compound, space group, system, method, remark, result
amorphous In-Ga-Zn oxide (In:Ga:Zn = 2:1:3), -, "O atom (bonded to 1 In, 1 Ga and 2 Zn; 3.20 Å from the defect) at an O vacancy (charge 0; the missing O was bonded to 2 In, 1 Ga and 1 Zn; nearest metals In at 2.3 Å, In at 2.4 Å, Zn at 2.5 Å, Ga at 3.0 Å and Zn at 3.2 Å)", DFT (r2SCAN), not checked against measurements; a learned potential made the glass; with the core hole its sign may differ, initial-state O 1s binding-energy shift (relative to its element's mean in the defect-free film) 0.34 eV; initial-state O 1s binding-energy shift (relative to the same atom without the defect) 0.17 eV
a-InGaZnO₄ (cooling rate 3 K/ps), -, "H atom (neighbours Zn at 1.65 Å (which has 3 O), Zn at 1.89 Å (4 O); nearest O at 2.58 and 2.71 Å) at an O vacancy holding one H (charge -1; as H on metal; the missing O was bonded to 2 Ga and 2 Zn; nearest metals Ga at 1.6 Å, Zn at 1.7 Å, Zn at 2.0 Å, Ga at 2.5 Å and Zn at 3.4 Å)", LAK on r2SCAN geometries, "such values missed their lab check, which had only other elements; a learned potential made the glass; it may ionize in a larger cell; metals trap two of the electrons, and in HSE06 such forms are almost never as stable as charge +1", quadrupole coupling C_Q of ²H 0.066 MHz; field-gradient asymmetry η 0.11
β-phase Si₃N₄ (0001) surface with areal densities of 6.0 NH₂/nm² and 6.0 NH/nm², -, "band of the antisymmetric N-H stretch of NH2 bonded to Si (one mode per cell) at the reacting site after the step N-H* + HfI4 → N-HfI3* + HI, 1.5 nm² cell", rev-vdW-DF2, such values missed their lab check in r2SCAN+rVV10; the product may have lower forms, harmonic wavenumber 3482 cm-1
the reaction SiH4* → SiH3* + H* on Si-terminated PtSi(011) (axes b < a < c) precovered with 5.7 F per nm², -, 1.58 nm² cell, r2SCAN+rVV10//rev-vdW-DF2, the same calculation in rev-vdW-DF2 missed its lab check on clean surfaces' barriers; the layer has a lower arrangement that the search missed; the surface itself rearranges; counts from the reactant's rearranged layer; any barrier to entering the layer is left out, energy of the transition state relative to the gas-phase reactant 0.22 eV
"hydroxylated monoclinic HfO2(001), with 7.6 bridging OH per nm², then modified (OH replaced by Br: 0.9 per nm²)", -, "recoil ejection of HfBr from the surface, kick along the outward normal to the group HfBr as a whole, which has 6 Hf-O bonds to the surface and whose Hf lies 2.44 Å below the highest atom, 1.06 nm² cell at 0 K, one trajectory after a recoil of 17.0 eV", r2SCAN molecular dynamics, "may be off, as the trajectory didn't conserve energy well", angle of its flight from the normal (as the HfBr(OH)3 comes clear) 33 degrees; kinetic energy of its lateral motion (as the HfBr(OH)3 comes clear) 0.57 eV; kinetic energy of its rotation and vibration (as the HfBr(OH)3 comes clear) 1.92 eV; kinetic energy of the slab (as the HfBr(OH)3 comes clear) 2.85 eV; largest displacement in the slab (as the HfBr(OH)3 comes clear) 2.06 Å
the reaction Ta(CH3O)3(NH2)* + H* → Ta(CH3O)2(NH2)* + CH3OH* on N-terminated ε-TaN(10-11), -, -, harmonic transition-state theory on r2SCAN+rVV10//rev-vdW-DF2, "the same calculation in rev-vdW-DF2 missed its lab check on barriers; a much lower path may exist; only an estimate, as no saddle converged", "log10 of the forward rate constant in s⁻¹ (200 °C, per site at unit coverages) -9.7; log10 of the forward rate constant in s⁻¹ (300 °C, per site at unit coverages) -5.3; log10 of the forward rate constant in s⁻¹ (400 °C, per site at unit coverages) -2.2; log10 of the backward rate constant in s⁻¹ (300 °C, per site at unit coverages) 8.9"
tantalum silicide TaSi₂, "P6₂22, No. 180", Cl at a vacancy trap on the Si sublattice, RPBE on rescaled r2SCAN geometries, not checked against measurements, log10 of the vacancies per host atom needed to trap half of the Cl (100 °C) -72.2; log10 of the vacancies per host atom needed to trap half of the Cl (400 °C) -40.0; log10 of the vacancies per host atom needed to trap half of the Cl (800 °C) -25.1
C₂H₅(ads) on (CH₃)₃CN-precovered Mo(110) with a (CH₃)₃CN areal density of 2.9 × 10^14 cm⁻², -, 1.75 nm² cell, RPBE//rev-vdW-DF2, the same calculation in rev-vdW-DF2 missed its lab check on clean surfaces; the clean surface's cell may differ in width, change in adsorption energy from the clean surface (positive if weaker) 0.76 eV
dissociation of adsorbed CH₃CH(CH₃)OH into adsorbed CH₃CH(CH₂)OH and H on CH₂CHCH₂-precovered Ru(0001) (2.9 CH₂CHCH₂ per nm²), -, 1.02 nm² cell, harmonic transition-state theory on optB88-vdW//rev-vdW-DF2, "the same calculation in rev-vdW-DF2 missed its lab check on clean surfaces' barriers; any barrier to entering the layer is left out; may be too fast, as any rise to the separated fragments isn't counted", "log10 of the reaction probability per collision from the gas (300 °C, if the layer doesn't block it) -5.3"
"water attack on the Ge-H bond of the GeH₂(GeH₃)-H cluster (model for Ge), aided by NH₃, in aqueous solution", -, "3 further explicit waters, etchant at 1 mol/L, direct path with no adduct", B3LYP-D4/C-PCM, this method missed its lab check; ωB97M-V's barriers for Ge and SiGe are far above those from measured etch rates, Gibbs energy rise at 25 °C (between the two points that set ωB97M-V's barrier) 152.5 kJ/mol
first transition state in the aqueous cleavage of the Zr-N bond of ZrF3-NH2 (a cluster model of the oxidised surface of a nitride of Zr) by HF with H3O⁺, -, "3 further explicit waters, etchant at 1 mol/L, its parts already together, a path on which the metal first binds the new group; at this point: Zr-F forms and H transfer", B3LYP-D4/C-PCM, -, Zr-N distance (bond to the leaving group) 2.333 Å; magnitude of the imaginary frequency 99 cm-1; Zr-F distance (forming bond) 2.741 Å; angle between the forming bond and the bond to the leaving group 71 degrees
decomposition of surface-bound (CH₃)₂NNH₂ to surface-bound CH₃N(CH₃)NH and hydrogen adatom on Pt(111), -, -, rev-vdW-DF2, -, N-H distance in the transition state (breaking bond) 1.64 Å; magnitude of the transition state's imaginary frequency (rigid slab) 560 cm-1; net Bader charge on the adsorbate in the transition state 0.17 e; zero-point correction to the forward barrier -0.16 eV
the reaction cyclo[CH(SiI)CHCHCHCH]* → cyclo[CH(Si)CHCHCHCH]* + I* on Si-terminated HfSi(210) (axes b < c < a), -, -, harmonic transition-state theory on RPBE//rev-vdW-DF2, -, "log10 of the forward rate constant in s⁻¹ (200 °C) 9.8; log10 of the forward rate constant in s⁻¹ (300 °C) 10.2; log10 of the forward rate constant in s⁻¹ (400 °C) 10.6; log10 of the backward rate constant in s⁻¹ (300 °C, per site at unit coverages) 11.5"
the aqueous oxidation of the Si-Si bond of SiH(SiH3)2-SiH3 (a cluster model of silicon) by HO2⁻, -, "2 further explicit waters, etchant at 1 mol/L, multistep oxidation", ωB97M-V/C-PCM//B3LYP-D4, this method missed its lab check, "Gibbs energy of the reactant complex relative to the separated reactants (25 °C) 27.5 kJ/mol; Gibbs energy of the first transition state relative to the separated reactants (Si-O forms, 25 °C) 29.2 kJ/mol; Gibbs energy of the intermediate relative to the separated reactants (with the bond whole, 25 °C) 14.6 kJ/mol; Gibbs energy of the second transition state relative to the separated reactants (Si-O forms, Si-Si breaks, O-O breaks and H transfer, 25 °C) 44.1 kJ/mol; Gibbs energy of the product complex relative to the separated reactants (25 °C) -488.6 kJ/mol"
polar o-Hf₀.₅Zr₀.₅O₂(001) (space group Pca2_1) between NbN(001) electrodes in short circuit, -, "8 cation planes thick, ordered alloy, rock-salt NbN strained to fit the film, abrupt single-domain model, polarization counted from cubic fluorite", r2SCAN+rVV10, this method missed its lab check; the electrode is strained by up to 6.6%; includes any change in the interface's bonding, change in the electron barrier on polarization switching (pointing away from the electrode minus toward it) 1.19 eV; effective screening length 0.131 Å
amorphous SiO2 with 4.1 F per nm², -, "ligand transfer F* + SnCl4 → Cl* + SnFCl3, which hands Cl to a top Si atom (originally bonded to 3 O and 1 F), 1.45 nm² cell", HSE06-D3(BJ)//r2SCAN+rVV10, "not checked against measurements; one patch of a glass that a learned potential made; the surface is metastable, as it has a lower form", "adsorption energy before reaction (negative if bound) -0.74 eV; reaction energy (from the separated reactants to the separated products) 0.90 eV; reaction energy (from the separated reactants to the adsorbed products, before desorption) 0.56 eV; desorption energy of the gaseous product 0.34 eV"
"In-Ga-Zn oxide (amorphous, 1:3:6 metal atomic ratio)", -, "O atom (bonded to 2 Ga and 1 Zn; to 2 Ga and 2 Zn without the defect; 3.75 Å from the defect) at an O vacancy (charge +2; the missing O was bonded to 1 Ga and 3 Zn; nearest metals Zn at 2.2 Å, Ga at 2.3 Å, Zn at 2.5 Å, Zn at 2.6 Å and Ga at 3.1 Å)", LAK on r2SCAN geometries, such values missed their lab check; a learned potential made the glass; includes a lasting rearrangement of the glass, quadrupole coupling C_Q of ¹⁷O 3.82 MHz
near-interface O vacancy complexed with 2 H atoms for SiO₂ on the polar faces of Al₀.₂₅Ga₀.₇₅N, -, "1.0 Å into the amorphous SiO2 from interface 1, the metal face, (0001), of Al0.25Ga0.75N against SiO2", DFT (r2SCAN), one site in one model; this method missed its lab check, Si-H bond length (charge state +2) 1.572 Å; harmonic Si-H stretch wavenumber (charge state +2) 1710 cm-1; anharmonic Si-H stretch wavenumber (charge state +2) 1642 cm-1; harmonic Si-D stretch wavenumber (charge state +2) 1230 cm-1; anharmonic Si-D stretch wavenumber (charge state +2) 1194 cm-1
"near-interfacial germanium vacancy in a SiO₂/Si₀.₇₅Ge₀.₂₅ heterostructure ((001) orientation, Si₀.₇₅Ge₀.₂₅ strained to match Si)", -, "4.7 Å into the Si0.75Ge0.25 from interface 2, at a site bonded to 1 Ge + 3 Si", TASK, one site in one model; one charge is only metastable; the same calculation in HSE06 missed its lab check, transition level above valence band of Si0.75Ge0.25 (+2/+1) -0.60 eV
W at the Σ3 symmetric tilt boundary with (112) boundary plane and [11̄0] tilt axis in fcc Cu, -, one solute atom per 0.63 nm², DFT (r2SCAN), not checked against measurements, free-surface segregation energy from a substitutional site in bulk Cu (negative if bound) (solute left where the cleavage finds it) 0.61 eV
regular Si-Ge bond near the interface of SiO2 on Ge(001), -, "0.2 Å into the amorphous SiO2 from interface 2, total charge +1, reaction: Si-H-Ge → Si-Ge + H on a nearby anion", r2SCAN + transition-state theory with a kT/h prefactor, "one path at one site in one model; an end point may not be fully relaxed; more than one step, with one saddle converged; not checked against measurements", log10 of the zero-point-corrected forward rate per second (at 125 °C) 0.1; log10 of the zero-point-corrected forward rate per second (at 400 °C) 5.6
adsorbed SiH₃SiH₂ on Me-amd-precovered (1.9 nm⁻²) Ni/Si-terminated NiSi(111), -, "1.54 nm² cell, Me-amd: N,N'-dimethylacetamidinate", RPBE//rev-vdW-DF2, "the same calculation in rev-vdW-DF2 missed its lab check on clean surfaces; the layer rearranges into a higher form than its reference, and a lower one may exist; the search may have missed a lower arrangement of the layer", formation energy (against SiH4(g) and H2(g)) -0.53 eV
reaction AlH3(N(CH3)3)* → AlH2(N(CH3)3)* + H* on Al-terminated θ-CuAl2(001) precovered with 2.2 hfac per nm², -, "1.83 nm² cell, hfac: hexafluoroacetylacetonate", r2SCAN+rVV10//rev-vdW-DF2, "the same calculation in rev-vdW-DF2 missed its lab check on clean surfaces' barriers; the surface itself rearranges; the layer rearranges into a lower form than its reference; the layer has a lower arrangement that the search missed; counts from the reactant's rearranged layer; the top may be too high, as its layer is in a higher form than the reactant's; the search may have missed a lower arrangement of the layer", activation barrier from the adsorbed reactant 0.62 eV
4H-SiC, -, "defect pair of Ge incorporated on the Si sublattice and a C vacancy, on the hexagonal site of Si and the quasi-cubic site of C, net spin 0 μB at charge 0 and 1 μB at charge -1, in a metastable form at charge -1", hybrid DFT (HSE06), "from an extrapolated curve; such barriers missed their lab check, and real ones can be far lower", classical capture barrier from the configuration-coordinate curves (hole capture at charge -1) 2.22 eV